Calculated properties

Within HSE06, Rb2UOs3O12 (space group C2) is found to have a calculated E_g (direct) of 0.28 eV.
C6H18Cl2N18O4Zn (space group P3) was studied in HSE06, where its calculated E_g (direct) equals 5.88 eV and its calculated band-gap energy (incl. SOC) equals 5.86 eV.
Within r²SCAN+rVV10, Zn2In2Se5 (space group R3m) is found to have a calculated E_g (direct) of 0.15 eV.
CsCd2MnBr8 (space group P-1) was studied in HSE06, where its calculated E_g (direct) equals 0.99 eV.
TlSeO2F (space group P21/m) was studied in HSE06, where its calculated E_g (direct) equals 3.88 eV, its calculated band-gap energy (incl. SOC) equals 3.72 eV and its calculated minimum direct band gap with spin-orbit coupling equals 3.85 eV.
Within HSE06, Zn3(PO4)2 (space group P-1) is found to have a calculated E_g (direct) of 5.54 eV and a calculated band-gap energy (incl. SOC) of 5.28 eV.
Cs2BaBe2F8 (space group R-3m) was studied in HSE06, where its calculated E_g (direct) equals 9.49 eV and its calculated band-gap energy (incl. SOC) equals 9.44 eV.
Within HSE06, Li7H5O (space group Cmcm) is found to have a calculated E_g (direct) of 4.77 eV and a calculated band-gap energy (incl. SOC) of 4.67 eV.
RbLiN2H4S2O6 (space group P-1) was studied in HSE06, where its calculated E_g (direct) equals 7.26 eV and its calculated band-gap energy (incl. SOC) equals 7.21 eV.
LiLu(CN2)2 (space group Pbcn) was studied in HSE06, where its calculated E_g (direct) equals 4.95 eV and its calculated band-gap energy (incl. SOC) equals 4.89 eV.
Within HSE06, C15H14N2O (space group P-1) is found to have a calculated E_g (direct) of 4.88 eV and a calculated band-gap energy (incl. SOC) of 4.88 eV.
Ca4GeI4 (space group C2/m) was studied in HSE06, where its calculated E_g (direct) equals 1.20 eV, its calculated band-gap energy (incl. SOC) equals 1.10 eV and its calculated minimum direct band gap with spin-orbit coupling equals 1.20 eV.